DFT results

## NbOF<sub>2</sub> (P4/mmm, tetragonal)
DFT-PBEsol results
atomic volume: 15.8 Å³/atom